First-principles data

According to r²SCAN, Sr4MgGa2 in R-3m has a d(log moment)/d(log volume) of 0.62 and a bulk modulus −V(∂P/∂V) of 23.5 GPa.

According to r²SCAN, Ni12GaSi3 in P4/mmm has a d(log moment)/d(log volume) of 1.36 and a bulk modulus −V(∂P/∂V) of 230 GPa.

At the r²SCAN level, CoIrGa2 in Fm-3m shows a d(log moment)/d(log volume) of 1.81 and a bulk modulus −V(∂P/∂V) of 199 GPa.

At the r²SCAN level, Sc3Hf2In3 in Immm shows a d(log moment)/d(log volume) of 1.99 and a bulk modulus −V(∂P/∂V) of 83.0 GPa.

According to r²SCAN, Sc2MgZr4 in Cmmm has a d(log moment)/d(log volume) of 11.6 and a bulk modulus −V(∂P/∂V) of 62.6 GPa.

At the r²SCAN level, ScZrCo2 in P4/mmm shows a d(log moment)/d(log volume) of 1.65 and a bulk modulus −V(∂P/∂V) of 121 GPa.

According to r²SCAN, FePt4CuGa2 in P4/mmm has a d(log moment)/d(log volume) of 0.41 and a bulk modulus −V(∂P/∂V) of 206 GPa.

At the r²SCAN level, VIr7 in Fm-3m shows a d(log moment)/d(log volume) of 7.61 and a bulk modulus −V(∂P/∂V) of 353 GPa.

At the r²SCAN level, Sc6FeIn2 in P-62m shows a d(log moment)/d(log volume) of 0.69 and a bulk modulus −V(∂P/∂V) of 68.0 GPa.

According to r²SCAN, Fe5Pt4Au in P4/mmm has a d(log moment)/d(log volume) of 0.41 and a bulk modulus −V(∂P/∂V) of 202 GPa.

According to r²SCAN, YFe2CP in Cmcm has a d(log moment)/d(log volume) of 1.67 and a bulk modulus −V(∂P/∂V) of 135 GPa.

At the r²SCAN level, CeNiZn in P-62m shows a d(log moment)/d(log volume) of 9.86 and a bulk modulus −V(∂P/∂V) of 83.8 GPa.

According to r²SCAN, Hf2Co2Ir2ZnIn in P-4m2 has a d(log moment)/d(log volume) of 1.40 and a bulk modulus −V(∂P/∂V) of 182 GPa.

At the r²SCAN+rVV10 level, Zr3NbS8 in R-3m shows a d(log moment)/d(log volume) of 4.18 and a bulk modulus −V(∂P/∂V) of 29.1 GPa.

According to r²SCAN, HfCo4Pd in F-43m has a d(log moment)/d(log volume) of 0.77 and a bulk modulus −V(∂P/∂V) of 193 GPa.

According to r²SCAN+rVV10, Pr2Co2I in P6_3/mmc (remark: 4f moments left out) has a d(log moment)/d(log volume) of 0.63 and a bulk modulus −V(∂P/∂V) of 58.5 GPa.

At the r²SCAN+U level, NiSn3(PO4)4 in Pm shows a d(log moment)/d(log volume) of -0.03 and a bulk modulus −V(∂P/∂V) of 41.9 GPa.

According to r²SCAN, cubic Laves phase cerium dialuminide has a d(log moment)/d(log volume) of 0.89 and a bulk modulus −V(∂P/∂V) of 64.5 GPa. Experimentally, CeAl2 (Fd-3m) has a bulk modulus of 69 GPa.

At the r²SCAN level, Zr3Fe2Ga4 in C2/m shows a d(log moment)/d(log volume) of 0.70 and a bulk modulus −V(∂P/∂V) of 118 GPa.

According to r²SCAN, La3ZnO6 in Cmc2_1 has a d(log moment)/d(log volume) of 0.14 and a bulk modulus −V(∂P/∂V) of 109 GPa.

At the r²SCAN level, MoFe4Ni in F-43m shows a d(log moment)/d(log volume) of 2.31 and a bulk modulus −V(∂P/∂V) of 135 GPa.

At the r²SCAN level, EuCuSn2 in Cmcm shows a d(log moment)/d(log volume) of 0.03 and a bulk modulus −V(∂P/∂V) of 57.2 GPa.

According to r²SCAN, Ba4Ag3Te in Pm has a d(log moment)/d(log volume) of 2.81 and a bulk modulus −V(∂P/∂V) of 23.5 GPa.

According to r²SCAN, Cr3NiAs4 in P2/m has a d(log moment)/d(log volume) of 0.91 and a bulk modulus −V(∂P/∂V) of 106 GPa.

At the r²SCAN level, Fe4Ni in Fmmm shows a d(log moment)/d(log volume) of 0.43 and a bulk modulus −V(∂P/∂V) of 192 GPa. As measured, Fe0.8Ni0.2 (alloy, ε (hcp), P63/mmc) has a bulk modulus of 171.8 GPa (high-pressure phase, extrapolated to zero pressure, diamond-anvil XRD).

At the r²SCAN+rVV10 level, Rb2MnTe2 in Ibam shows a d(log moment)/d(log volume) of 0.10 and a bulk modulus −V(∂P/∂V) of 19.4 GPa.

At the r²SCAN level, FeNiP in I-4m2 shows a d(log moment)/d(log volume) of 2.24 and a bulk modulus −V(∂P/∂V) of 142 GPa.

According to r²SCAN, TiMnFeAl in F-43m has a d(log moment)/d(log volume) of 1.30 and a bulk modulus −V(∂P/∂V) of 113 GPa.

According to r²SCAN, BaCa2LaRu in P4/mmm has a d(log moment)/d(log volume) of 1.60 and a bulk modulus −V(∂P/∂V) of 26.8 GPa.

At the r²SCAN level, WCrB2 in I4_1md shows a d(log moment)/d(log volume) of 6.55 and a bulk modulus −V(∂P/∂V) of 284 GPa.

At the r²SCAN+rVV10 level, La2FeSi in R3m shows a d(log moment)/d(log volume) of 0.55 and a bulk modulus −V(∂P/∂V) of 29.6 GPa.

At the r²SCAN level, CaBi2RhO6 in P2_1/c shows a d(log moment)/d(log volume) of 0.01 and a bulk modulus −V(∂P/∂V) of 74.6 GPa.